First-principles data

Within r²SCAN on HSE06 geometries, the Ga–vacancy complex (Ga<sub>Zn</sub>–V<sub>In</sub>) in InGaZnO<sub>4</sub> [P2/m, #10] (Ga and Zn ordered in rows, charge -1, spin 1/2, on the In site with 6 O at a mean 2.19 Å, about Cs symmetry, nucleus: Ga with 5 O at 1.87 to 2.17 Å, 3.7 Å from the atom with the most spin, mean of 2 alike) (remark: the isotropic part lacks core polarization; in a test radical the isotropic part was over 25% off the all-electron value) is found to have an A<sub>iso</sub>(⁶⁹Ga) of -6.38 MHz and an axial hyperfine coupling constant b of ⁶⁹Ga (with A∥ = a + 2b) of 0.33 MHz. The Ge–vacancy complex (Ge<sub>Ga</sub>–V<sub>Ga</sub>) in GaN (charge -1, spin 1/2, about Cs symmetry, nucleus: Ga with 4 N at 1.92 to 1.98 Å, 1.92 Å from the atom with the most spin, mean of 2 alike) was studied in r²SCAN on HSE06 geometries (remark: the isotropic part lacks core polarization; in a test radical the isotropic part was over 25% off the all-electron value), where its A<sub>iso</sub>(⁶⁹Ga) equals -95.4 MHz and its axial hyperfine coupling constant b of ⁶⁹Ga (with A∥ = a + 2b) equals 1.02 MHz. C on O's site next to N on O's site in β-Ga2O3 [C2/m] (charge 0, spin 1/2, on the O site with 3 Ga at a mean 1.87 Å and the O site with 3 Ga at a mean 1.87 Å, about Cs symmetry, nucleus: Ga with 4 O at 1.84 to 1.87 Å, 4.75 Å from the atom with the most spin, mean of 2 alike) was studied in DD-PBE0 on HSE06 geometries (remark: this charge is never the stable one; the isotropic part lacks core polarization), where its A<sub>iso</sub>(⁶⁹Ga) equals 13.1 MHz and its axial hyperfine coupling constant b of ⁶⁹Ga (with A∥ = a + 2b) equals 1.44 MHz.